DFT results

Within PBEsol ΔSCF on r²SCAN+rVV10 geometries, a C atom (in C2H3O2; bonded to 3 H and C) of reacted acetic acid (split into C2H3O2 (on Hf) and H (on N)) on aminated m-HfO$_2$(001) surface with bridging NH$_2$ and bridging OH coverages of 3.8 and 3.8 nm⁻², respectively (θ = 0.95 nm⁻²) (remark: its lab check passed, but had no case like this; the surface is metastable, as it has a lower form; other products may be lower) is found to have a binding energy E$_b$ of the carbon 1s level with respect to the vacuum level of the surface without adsorbates (calibrated to one measured line) of 289.61 eV.